{"formula": "rutile germanium(IV) oxide", "case": "Cu(Ge) defect, charge 0, spin 3/2, about Cs symmetry, nucleus: Cu with 6 O at 1.90 to 1.98 Å, part of the defect and with the most spin", "xc": "r²SCAN on HSE06 geometries", "net spin within the atom's Voronoi cell [electrons]": 1.071}
{"formula": "baddeleyite-type hafnium(IV) oxide", "case": "(Ta(Hf)–Mg(Hf)) defect complex, charge 0, spin 1/2, about C1 symmetry, nucleus: Hf with 7 O at 2.03 to 2.21 Å, 2.17 Å from the atom with the most spin", "xc": "r²SCAN on HSE06 geometries", "remark": "this charge is never the stable one", "net spin within the atom's Voronoi cell [electrons]": -0.013}
{"formula": "gallium mononitride", "case": "(Li(i)–Mn(Ga)) defect complex, charge +1, spin 2, about C1 symmetry, nucleus: Mn with 4 N at 1.91 to 2.13 Å and 1 Li at 2.35 Å, part of the defect and with the most spin", "xc": "DD-PBE0 on HSE06 geometries", "net spin within the atom's Voronoi cell [electrons]": 3.742}
{"formula": "elemental silicon", "case": "(Li(i)–Pt(Si)) defect complex, charge -1, spin 1, about Cs symmetry, nucleus: Si with 4 Si at 2.35 to 2.37 Å, 3.72 Å from the atom with the most spin, mean of 2 alike", "xc": "r²SCAN on HSE06 geometries", "remark": "the ground state is unsure; sensitive to the k-mesh", "net spin within the atom's Voronoi cell [electrons]": 0.039}
{"formula": "3C-carborundum", "sg": "F-43m", "case": "Mo(Si) defect, 3C polytype, charge +1, spin 1/2, about D2d symmetry, nucleus: Si with 4 C at 1.88 to 1.89 Å, 4.36 Å from the atom with the most spin, mean of 4 alike", "xc": "r²SCAN on HSE06 geometries", "net spin within the atom's Voronoi cell [electrons]": 0.000}
{"formula": "β-trisilicon tetranitride", "case": "Os(Si) defect, charge +2, spin 1, about Cs symmetry, nucleus: Si with 4 N at 1.71 to 1.76 Å, 3.02 Å from the atom with the most spin, mean of 2 alike", "xc": "PBEsol on HSE06 geometries", "remark": "the ground state is unsure", "net spin within the atom's Voronoi cell [electrons]": 0.013}
{"formula": "zircon-type hafnium(IV) silicate", "case": "(Va(O)–Ti(Hf)) defect complex, charge +1, spin 1/2, about Cs symmetry, nucleus: Ti with 7 O at 2.02 to 2.50 Å, part of the defect and with the most spin", "xc": "PBEsol on HSE06 geometries", "net spin within the atom's Voronoi cell [electrons]": 0.856}
{"formula": "rutile SnO2", "sg": "P42/mnm", "case": "Ni on Sn's site, charge -2, spin 1, about D2h symmetry, nucleus: Sn with 6 O at 2.01 to 2.09 Å, 3.68 Å from the atom with the most spin, mean of 4 alike", "xc": "HSE06 hybrid DFT", "net spin within the atom's Voronoi cell [electrons]": 0.002, "site-projected net spin of s character (PAW sphere) [electrons]": 0.002, "site-projected net spin of p character (PAW sphere) [electrons]": 0.001}
{"formula": "rutile titanium(IV) oxide", "case": "Rh(Ti) defect, charge +1, spin 1, about Cs symmetry, nucleus: Rh with 6 O at 1.82 to 1.99 Å, part of the defect and with the most spin", "xc": "HSE06 hybrid DFT", "net spin within the atom's Voronoi cell [electrons]": 1.097, "site-projected net spin of s character (PAW sphere) [electrons]": 0.003, "atomic d spin population ρd (PAW sphere) [electrons]": 1.092}
{"formula": "aluminium nitride", "case": "(Mg(Al)–Be(Al)) defect complex, charge 0, spin 1, about C1 symmetry, nucleus: Al with 4 N at 1.83 to 1.89 Å, 1.89 Å from the atom with the most spin", "xc": "PBEsol on HSE06 geometries", "net spin within the atom's Voronoi cell [electrons]": 0.000}
{"formula": "zinc-blende Si0.5Ge0.5", "case": "Se(Si) defect, an ordered alloy, charge +1, spin 1/2, about Td symmetry, nucleus: Ge with 4 Si at 2.40 Å, 7.69 Å from the atom with the most spin, mean of 12 alike", "xc": "PBEsol on HSE06 geometries", "net spin within the atom's Voronoi cell [electrons]": 0.004}
{"formula": "gallium monoarsenide", "case": "Cr(Ga) defect, charge 0, spin 3/2, about C3v symmetry, nucleus: Ga with 4 As at 2.44 to 2.46 Å, 3.97 Å from the atom with the most spin, mean of 3 alike", "xc": "PBEsol on HSE06 geometries", "net spin within the atom's Voronoi cell [electrons]": 0.007}
{"formula": "germanium", "case": "(C(Ge)–Bi(Ge)) defect complex, at the measured lattice, charge 0, spin 1/2, about C3v symmetry, nucleus: Ge with 3 Ge at 2.43 Å and 1 Bi at 2.72 Å, 4.47 Å from the atom with the most spin, mean of 3 alike", "xc": "HSE06 hybrid DFT", "net spin within the atom's Voronoi cell [electrons]": 0.081, "site-projected net spin of s character (PAW sphere) [electrons]": 0.006, "site-projected net spin of p character (PAW sphere) [electrons]": 0.036}
{"formula": "monoclinic zirconium(IV) oxide", "case": "(O(i)–Nb(Zr)) defect complex, charge -2, spin 1/2, about C1 symmetry, nucleus: Zr with 7 O at 2.05 to 2.38 Å, 3.42 Å from the atom with the most spin", "xc": "r²SCAN on HSE06 geometries", "net spin within the atom's Voronoi cell [electrons]": 0.006}
{"formula": "hexagonal La2O3", "sg": "P-3m1", "case": "vanadium (V, which isn't a vacancy) on La's site, charge +1, spin 1/2, about Cs symmetry, nucleus: La with 7 O at 2.33 to 2.72 Å, 3.4 Å from the atom with the most spin, mean of 2 alike", "xc": "r²SCAN on HSE06 geometries", "net spin within the atom's Voronoi cell [electrons]": 0.001}
{"formula": "cubic diamond (carbon)", "case": "(Si(C)–B(C)) defect complex, charge 0, spin 1/2, about C3v symmetry, nucleus: Si with 3 C at 1.73 Å and 1 B at 1.83 Å, part of the defect, 1.83 Å from the atom with the most spin", "xc": "DD-PBE0 on HSE06 geometries", "net spin within the atom's Voronoi cell [electrons]": 0.184}
{"formula": "ordered Hf0.5Zr0.5O2", "sg": "Pc", "case": "W(Hf) defect, polar orthorhombic phase, Hf and Zr in alternate (001) planes, charge +1, spin 1/2, about C1 symmetry, nucleus: Zr with 7 O at 2.03 to 2.28 Å, 3.49 Å from the atom with the most spin", "xc": "PBEsol on HSE06 geometries", "net spin within the atom's Voronoi cell [electrons]": 0.005}
{"formula": "α-aluminum(III) oxide", "case": "Ag(i) defect, charge 0, spin 1/2, about C3 symmetry, nucleus: Ag with 2 Al at 2.17 to 2.41 Å and 6 O at 2.22 to 2.27 Å, part of the defect, 2.17 Å from the atom with the most spin", "xc": "PBEsol on HSE06 geometries", "remark": "this charge is never the stable one", "net spin within the atom's Voronoi cell [electrons]": 0.167}
{"formula": "beta-gallium sesquioxide", "sg": "C2/m", "case": "(Cl(O)–Be(Ga)) defect complex, charge +1, spin 1/2, on the Ga site with 4 O at a mean 1.84 Å and the O site with 3 Ga at a mean 1.91 Å, about C1 symmetry, nucleus: Ga with 4 O at 1.82 to 1.94 Å, 1.94 Å from the atom with the most spin", "xc": "DD-PBE0 on HSE06 geometries", "net spin within the atom's Voronoi cell [electrons]": -0.006}
{"formula": "cubic yttrium sesquioxide", "case": "(F(O)–F(O)) defect complex, charge -1, spin 1/2, about C1 symmetry, nucleus: Y with 4 O at 2.19 to 2.34 Å and 1 F at 2.34 Å, with the most spin", "xc": "PBEsol on HSE06 geometries", "net spin within the atom's Voronoi cell [electrons]": 0.214}
{"formula": "sinoite (disilicon dinitride oxide)", "case": "(F(O)–F(O)) defect complex, charge -1, spin 1/2, about Cs symmetry, nucleus: Si with 3 N at 1.77 to 1.80 Å and 2 F at 1.89 to 1.91 Å, with the most spin, mean of 2 alike", "xc": "DD-PBE0 on HSE06 geometries", "remark": "this charge is never the stable one", "net spin within the atom's Voronoi cell [electrons]": 0.263}
{"formula": "magnesium monoxide", "case": "(Va(Mg)–Ti(Mg)) defect complex, charge +1, spin 1/2, about Cs symmetry, nucleus: Ti with 6 O at 1.87 to 2.11 Å, part of the defect, 4.57 Å from the atom with the most spin", "xc": "DD-PBE0 on HSE06 geometries", "remark": "HSE06, which gave the structure, may spread the hole too far", "net spin within the atom's Voronoi cell [electrons]": 0.000}
{"formula": "quartz (silicon(IV) oxide)", "sg": "P3_221", "case": "(Hf(Si)–Hf(Si)) defect complex, charge +1, spin 1/2, about C1 symmetry, nucleus: Si with 4 O at 1.60 to 1.61 Å, 3.29 Å from the atom with the most spin", "xc": "HSE06 hybrid DFT", "net spin within the atom's Voronoi cell [electrons]": 0.000}